First-principles data

hybrid DFT (HSE06) gives the Mo interstitial (Mo$_{i}$) in zircon-type HfSiO$_4$ (μ$_i$ = μ$_i$(pure element) for every species) (remark: a lower state may be missing; an unsure finite-size correction; a hybrid suits this metal reservoir poorly; not checked against measurements) a formation energy in the +6 charge state with the Fermi level at the valence band maximum of -9.07 eV. r2SCAN+rVV10 predicts that a loss peak (mostly the antisymmetric N-H stretch of weakly hydrogen-bonded NH2 bonded to Si) in the infrared difference spectrum (after less before, reacting groups only, field normal to the surface, 20 cm-1 line width) of the step N-H* + SiMe3(NMe2) → N-SiMe3* + HNMe2 on α-cristobalite SiO$_2$(101) at a coverage of 4.9 NH$_2$ nm⁻² (lateral cell size 1.6 nm²) (remark: such values missed their lab check in r2SCAN+rVV10; one of several forms of this termination; the product may have lower forms) has a ν̃_harm of 3609 cm-1. LAK on r2SCAN geometries gives an O atom (bonded to 1 In, 1 Ga and 1 Zn; 2.71 Å from the defect) at an O vacancy (charge 0; the missing O was bonded to 1 In, 2 Ga and 1 Zn; nearest metals Zn at 1.5 Å, Ga at 1.7 Å, Ga at 2.3 Å, In at 2.4 Å and Ga at 3.7 Å) in underdense amorphous InGaZnO$_4$ of density 5.53 g/cm³ (remark: such values missed their lab check; a learned potential made the glass) a NQCC C_Q for ¹⁷O of 3.99 MHz. DFT (r2SCAN) gives an O atom (bonded to 1 In and 3 Zn; 2.97 Å from the defect) at an O vacancy (charge 0; the missing O was bonded to 1 In, 1 Ga and 2 Zn; nearest metals Ga at 1.5 Å, In at 2.0 Å, Zn at 2.1 Å, Zn at 2.8 Å and Zn at 2.9 Å) in amorphous In-Ga-Zn-O (In:Ga:Zn = 5:1:6) (remark: such values missed their lab check; a learned potential made the glass) a NQCC C_Q for ¹⁷O of 3.48 MHz and a quadrupolar asymmetry parameter η$_Q$ of 0.66. DFT (r2SCAN) predicts that polar orthorhombic ZrO$_2$ (Pca2₁) with N on 3.12% of anion sites, charge-compensated by vacancies on 1.56% of O sites (Zr$_{32}$O$_{61}$N$_2$ cell, single-domain (111) film at 0% equibiaxial strain, index 1 for the long axis and 3 for the direction of polarization with respect to fluorite) (remark: not checked against measurements) has an e33 piezoelectric coefficient of -1.13 C/m², an e31 piezoelectric coefficient of -1.59 C/m², an e32 piezoelectric coefficient of -1.63 C/m², an e15 piezoelectric coefficient of -0.23 C/m² and an e24 piezoelectric coefficient of 0.70 C/m². DFT (r2SCAN) predicts that Ir (Fm-3m) ((111)[11-2] shear at a constant hydrostatic pressure of 8 GPa, other stress components relaxed, stress and strain relative to the hydrostatic state) (remark: not checked against measurements; approximate; only a few wavevectors were tested) has a Cauchy stress at the first lattice instability (soft-phonon type) of 19.8 GPa and an engineering shear strain at the onset of instability of 11.2 %. transition-state theory on ωB97M-V//r2SCAN+rVV10 gives H2 adsorbed on a full inhibitor layer of butanethiol (bound by BuSH + OH* → C4H9S* + H2O; 2.7 per nm²) on amorphous TiO2 with 4.1 OH per nm² (1.46 nm² cell, gas at 10 Pa) (remark: r2SCAN+rVV10 missed its lab check on layers' densities and losses; one patch of a glass that a learned potential made) a log10(θ) at adsorption-desorption equilibrium for the intact molecule, 250 °C, reactions ignored of -7.5. binary-encounter-Bethe (BEB) theory on Hartree-Fock orbitals with an ωB97M-V threshold predicts that gaseous Co(allyl) (name: (allyl)cobalt) (remark: not checked against measurements; its ionization threshold is unsure; Hartree-Fock's electronic state may differ from DFT's) has a total electron-impact ionization cross section at the peak of 11.3 Å² and an electron impact energy at maximum σ$_{ion}$ of 79 eV.